Q: What does r2SCAN+D3(BJ) give for NbBSe (R-3m)?
A: The density of states N(E) averaged over approximately EF ± 0.2 eV is 0.219 states/eV per atom.